* Fr₃ScF₆ (space group I4/m): PET-MAD-S 1.6+D3(BJ) (machine-learned potential) lowest optical phonon frequency at Γ (imaginary shown as negative) 49.04 1/cm
* Cr2S3Se (space group P3m1), at 8 GPa: r2SCAN+D3(BJ) lowest optical phonon frequency at Γ (imaginary shown as negative) 53.94 1/cm
* Ta2NbV2N5 (space group P3m1): PET-OMAD-S (machine-learned potential) lowest optical phonon frequency at Γ (imaginary shown as negative) 83.86 1/cm
* ordered GaTe₀.₅S₀.₅ (space group R3m): PET-MAD-S 1.6 (machine-learned potential) (remark: doubtful: it relaxed to a cell whose proportions differ from the given one's by over 8%) lowest optical phonon frequency at Γ (imaginary shown as negative) 55.14 1/cm
* Nb₄CP₂N (space group P3̄m1): PBEsol lowest optical phonon frequency at Γ (imaginary shown as negative) 114.3 1/cm, e-ph resistivity at 300 K (I ∥ ab) 36.62 uOhm cm, c-axis resistivity due to electron-phonon scattering at 300 K 42.33 uOhm cm, electron-phonon coupling constant λ 0.973, electron mean free path λ (300 K) 3.239 nm
* Ti3TaC (space group Pm-3m): LDA+U lowest optical phonon frequency at Γ (imaginary shown as negative) 172.3 1/cm
* Na3ZnF6 (space group C2/m): r2SCAN lowest optical phonon frequency at Γ (imaginary shown as negative) 62.44 1/cm
* ordered Rb₀.₅Li₀.₅GaS₂ (space group I4̄), biaxial ε∥ = +1%, (100) plane: PBEsol lowest optical phonon frequency at Γ (imaginary shown as negative) 59.49 1/cm
* In₂GaAs₃ (space group I4̄m2): r2SCAN lowest optical phonon frequency at Γ (imaginary shown as negative) 52.77 1/cm, orientation-averaged phonon thermal conductivity at 300 K 17.08 W/(m·K), κph(300 K) perpendicular to the c axis 18.29 W/(m·K), lattice thermal conductivity in the c direction at 300 K 14.65 W/(m·K), directionally averaged lattice thermal conductivity at 300 K without isotope scattering 17.14 W/(m·K)
* In₂AlP₂As (space group I4̄m2), (001) biaxial strain, ε∥ = +1.6%, ε⊥ = 0: GFN1-xTB (tight binding) lowest optical phonon frequency at Γ (imaginary shown as negative) 39.98 1/cm
* L12 FePd₃: HSE06 lowest optical phonon frequency at Γ (imaginary shown as negative) 132.0 1/cm
* MgHfSb (space group P4/nmm): PET-OMAD-S (machine-learned potential) lowest optical phonon frequency at Γ (imaginary shown as negative) 91.14 1/cm
* CsMg₄PAs₂ (space group P4/mmm), under 4.5 GPa: HISS lowest optical phonon frequency at Γ (imaginary shown as negative) 66.23 1/cm
* HfSnGe₂O₈ (space group Cm): HSE06 lowest optical phonon frequency at Γ (imaginary shown as negative) 90.96 1/cm
* ordered In₀.₄Ga₀.₄Al₀.₂As (space group Imm2), in the unit cell of In₂Ga₂AlSb₅: PET-OMAD-S (machine-learned potential) lowest optical phonon frequency at Γ (imaginary shown as negative) 50.83 1/cm
* ZnAc₂O₄ (space group I4/mmm): r2SCAN lowest optical phonon frequency at Γ (imaginary shown as negative) 57.15 1/cm
* ordered Al₀.₇₅Ga₀.₂₅P₀.₅As₀.₅ (space group Amm2), +0.8% uniaxial deformation along [100]: r2SCAN+D3(BJ) lowest optical phonon frequency at Γ (imaginary shown as negative) 80.92 1/cm, ε∞ (isotropic average) 8.339, static refractive index n(0) averaged over directions 2.888
* MgIr3 (space group Imm2), -0.75% biaxial strain in the (001) plane: PBEsol lowest optical phonon frequency at Γ (imaginary shown as negative) 122.8 1/cm
* CdMg3STe3 (space group R3m): PBEsol lowest optical phonon frequency at Γ (imaginary shown as negative) 46.10 1/cm, ε∞ (isotropic average) 5.986, static refractive index n(0) averaged over directions 2.447
* MnNi7 (space group Fm-3m), -0.75% biaxial strain in the (001) plane: MEAM (force field) lowest optical phonon frequency at Γ (imaginary shown as negative) 154.0 1/cm
* InGa3NP2As (space group Pmm2), +1.5% biaxial strain in the (001) plane: r2SCAN lowest optical phonon frequency at Γ (imaginary shown as negative) 80.58 1/cm
* ordered Cd₀.₈Mg₀.₂Se₀.₄Te₀.₆ (space group R3m): r2SCAN lowest optical phonon frequency at Γ (imaginary shown as negative) 22.20 1/cm, orientation-averaged phonon thermal conductivity at 300 K 3.886 W/(m·K), κph(300 K) perpendicular to the c axis 4.313 W/(m·K), directionally averaged lattice thermal conductivity at 300 K without isotope scattering 3.952 W/(m·K)
* YAuP (space group P6̄m2): optPBE-vdW lowest optical phonon frequency at Γ (imaginary shown as negative) -48.34 1/cm
* 2H-silver, shear strain of +4.5% between the [0001] and [112̄0] directions: HSE06 lowest optical phonon frequency at Γ (imaginary shown as negative) 66.41 1/cm
* rubidium hexafluorotantalate (space group Fm3̄m), +2% uniaxial deformation along [001]: SG4 lowest optical phonon frequency at Γ (imaginary shown as negative) 19.61 1/cm, ε∞ (isotropic average) 1.674, static refractive index n(0) averaged over directions 1.294, refractive index difference ne − no -0.003
* Ga₄NP₂As (space group R3m): GFN1-xTB (tight binding) lowest optical phonon frequency at Γ (imaginary shown as negative) 46.67 1/cm
* CoPdAs (space group F4̄3m), in the unit cell of RuPdAs: HSE06 (remark: doubtful: the cells may be in different spin or electronic states, so their differences needn't come from the stated change) lowest optical phonon frequency at Γ (imaginary shown as negative) 170.8 1/cm
* Mo₄C₃ (space group R3m): PET-OMat-S (machine-learned potential) lowest optical phonon frequency at Γ (imaginary shown as negative) 71.55 1/cm
* Tl₂SnPbTe₃ (space group Cm): PET-MAD-S 1.6 (machine-learned potential) lowest optical phonon frequency at Γ (imaginary shown as negative) 24.79 1/cm
* MgTlBiCl₆ (space group P312), biaxial ε∥ = +2.4%, (112̄0) plane: PBEsol lowest optical phonon frequency at Γ (imaginary shown as negative) 31.23 1/cm, ε∞ (isotropic average) 3.500, static refractive index n(0) averaged over directions 1.871
* tantalum monoxide (space group R3̄m): PBEsol lowest optical phonon frequency at Γ (imaginary shown as negative) 169.6 1/cm
* ZnAl2Se4 (space group I-42m), +1% biaxial strain in the (110) plane: PET-MAD-S 1.6+D3(BJ) (machine-learned potential) lowest optical phonon frequency at Γ (imaginary shown as negative) 91.66 1/cm